crystal, space group, system, functional, median mean free path (MFP) of heat-conducting phonons [nm], median group velocity vg of the heat carriers [km s⁻¹], τ_median of heat-conducting phonons [ps]
Lu15ScO24, C2, at 600 K, DFT-r2SCAN, 66, 2.6, 19
CuMg2V2O8, P21/c, at 300 kelvin, DFT-r2SCAN, 57, 3.7, 12
BaNiF5, P212121, at 300 kelvin, r2SCAN+U, 14, 2.1, 5.6
BaAl4S7, Pmn21, at 600 kelvin, DFT-r2SCAN, 1.2, 1.5, 0.87
Cs3LaY2S6, C2/m, at 300 kelvin, r2SCAN+rVV10, 28, 2.2, 13
Mg2Rh3O8, C2/m, at 600 kelvin, DFT-r2SCAN, 13, 3.1, 4.0
Rb2NaFeF6, Fm-3m, at 300 K, r2SCAN+U, 15, 2.4, 5.8
Zr2Ni2InBi, I-42d, at 600 kelvin, DFT-r2SCAN, 29, 2.6, 11
K2BaTa2O7, I4/mmm, at 600 kelvin, DFT-r2SCAN, 6.1, 2.6, 2.3
BaNbO2N, P4mm, at 300 K, DFT-r2SCAN, 24, 3.4, 9.1
2H-zinc sulfide, -, at 300 kelvin, DFT-r2SCAN, 390, 2.8, 120
ordered Mg0.5Zn0.5S, Pmc21, at 300 kelvin, DFT-r2SCAN, 130, 2.7, 46
AlB2-type zirconium diboride, -, at 600 kelvin, DFT-r2SCAN, 76, 5.0, 13
half-Heusler ZrNiGe, F-43m, at 600 kelvin, DFT-r2SCAN, 21, 3.1, 6.2
scandium oxysulfide (Sc2O2S), P-3m1, at 600 kelvin, DFT-r2SCAN, 9.7, 3.9, 2.4
ZrTe, P-6m2, at 300 K, DFT-r2SCAN, 51, 2.5, 18
Ba2IrNbO6, Fm-3m, at 600 kelvin, DFT-r2SCAN, 16, 3.0, 5.5
SrPtO3, Cmcm, at 300 kelvin, DFT-r2SCAN, 56, 2.9, 19
AgZnInTe3, Cm, at 300 kelvin, r2SCAN+rVV10, 61, 1.6, 33
Ga2GeSe, I-42d, at 300 kelvin, DFT-r2SCAN, 87, 2.2, 38
Ba3CeZrS6, R-3c, at 600 kelvin, r2SCAN+rVV10, 16, 2.4, 6.4
KPrTe2, R-3m, at 300 kelvin, r2SCAN+rVV10, 21, 1.4, 13
zinc-blende ZnSe, F-43m, at 300 K, DFT-r2SCAN, 120, 2.2, 42
Ga2VMoO6, C2/c, at 600 kelvin, r2SCAN+U, 38, 3.1, 9.0
Sr3MnTi2O9, P-3m1, at 300 kelvin, r2SCAN+U, 4.8, 4.0, 1.2
beryllium telluride (BeTe), R-3m, at 300 kelvin, r2SCAN+rVV10, 68, 2.4, 28
Ba3InRhO6, R-3c, at 300 kelvin, DFT-r2SCAN, 31, 2.6, 11
AlB2-type CrB2, P6/mmm, at 600 K, DFT-r2SCAN, 80, 5.8, 15
hexagonal terbium indate, P63cm, at 600 kelvin, DFT-r2SCAN, 63, 2.8, 15
BaNi2S4, P21/m, at 600 kelvin, DFT-r2SCAN, 19, 2.2, 7.7
stannite-type CZTSe, -, at 300 kelvin, DFT-r2SCAN, 200, 2.2, 100
CuFeCr4Se8, F-43m, at 300 kelvin, DFT-r2SCAN, 150, 2.4, 36